Task: estimate the LDA on r2SCAN+rVV10 geometries result for a free-standing (100) film of 8 cation layers cut from tetragonal (P42/nmc) HfO2 (indexed on a 3.6 × 3.6 × 5.2 Å cell, with 4 H2O taken up on each face per 37 Å² cell) (remark: the same calculation in r2SCAN+rVV10 missed its lab check; it may have no barrier to the lower form; rough, as the bare film leaves this phase; only metastable).
Answer: ΔE_ads per H2O vs. the bare slab (exothermic if negative) -1.399 eV

Task: estimate the LDA on r2SCAN+rVV10 geometries result for a free-standing (011) film of 8 cation layers cut from polar orthorhombic (Pca21) ZrO2 (polar axis c, with 3 × (O replaced by 2 F) on each face per 38 Å² cell) (remark: not checked against measurements; includes the effect of the field from its faces' net charge; rough, as the bare film leaves this phase).
Answer: oxygen-to-fluorine substitution energy of the bare film per O replaced by 2 F (reactant HF, byproduct H2O, negative if favorable) -1.682 eV